Task: estimate the PBE+D2 result for D022 VNi3 [I4/mmm] (at p = 6 GPa).
Answer: density of states within about 0.2 eV of the Fermi energy 0.636 states/eV per atom and average Fermi velocity 2.820 10⁵ m/s